crystal	space group	functional	remark	enthalpy of mixing ΔH_mix from the C2/m end members GaAl5As6 and GaAl5P6 [meV/atom]
Al5GaAsP5	Cm	DFT (r2SCAN)	doubtful: it includes the strain energy of another functional's geometry	6.345